{"formula": "RhVO4", "sg": "Pnc2", "xc": "DFT-r2SCAN", "formation energy from the elements [eV/atom]": -1.84}
{"formula": "CaGaAl", "sg": "P-6m2", "xc": "DFT-r2SCAN", "formation energy from the elements [eV/atom]": -0.44}
{"formula": "Mg3O(OH)4", "sg": "P-3m1", "xc": "r2SCAN+rVV10", "formation energy from the elements [eV/atom]": -2.08}
{"formula": "ordered Hf0.2Ti0.8Mn", "sg": "P4/mmm", "xc": "DFT-r2SCAN", "formation energy from the elements [eV/atom]": -0.10}
{"formula": "SrRh2Ga2B", "sg": "P4/mmm", "xc": "DFT-r2SCAN", "formation energy from the elements [eV/atom]": -0.62}
{"formula": "TlAlS2", "sg": "C2/c", "xc": "r2SCAN+rVV10", "formation energy from the elements [eV/atom]": -1.04}
{"formula": "Ca8Pd2In", "sg": "C2/m", "xc": "DFT-r2SCAN", "formation energy from the elements [eV/atom]": -0.38}
{"formula": "Ge(SO3)2", "sg": "P2_1/c", "xc": "DFT-r2SCAN", "formation energy from the elements [eV/atom]": -1.30}
{"formula": "SrPd6Sb4", "sg": "P-6m2", "xc": "DFT-r2SCAN", "formation energy from the elements [eV/atom]": -0.58}
{"formula": "Co3InSnS2", "sg": "R-3m", "xc": "DFT-r2SCAN", "formation energy from the elements [eV/atom]": -0.30}
{"formula": "NaCuScCl6", "sg": "C2", "xc": "r2SCAN+U", "formation energy from the elements [eV/atom]": -1.77}
{"formula": "Na2ThAs2", "sg": "P-3m1", "xc": "r2SCAN+rVV10", "formation energy from the elements [eV/atom]": -1.03}
{"formula": "VCl2F2", "sg": "P2/c", "xc": "r2SCAN+U+rVV10", "formation energy from the elements [eV/atom]": -2.08}
{"formula": "Sc2Rh5InSi2", "sg": "P4/mbm", "xc": "DFT-r2SCAN", "formation energy from the elements [eV/atom]": -1.00}
{"formula": "NaCaAs", "sg": "Pnma", "xc": "DFT-r2SCAN", "formation energy from the elements [eV/atom]": -1.03}
{"formula": "Cr2NiIr", "sg": "P4/mmm", "xc": "DFT-r2SCAN", "formation energy from the elements [eV/atom]": -0.14}